Crystal, System, Theory, Remark, Rh 3d5/2 core-electron binding energy (CEBE) from E_F on a scale anchored to one measured line [eV], Rh 3d5/2 relative binding energy (substrate line set to zero) [eV]
uncovered (111) face of rhodium, "surface Rh atom (bonded to H and 9 Rh; level with the adsorbate-free surface's top heavy atom; one of 3 alike) beside the adsorbed product of the step N2H4 → NHNH2* + H* (N2H4 dissociates at a bond to H), coverage 1.01 × 10¹⁴ cm⁻²", PBEsol ΔSCF on r2SCAN+rVV10 geometries, the product may have lower forms, 306.81, -0.40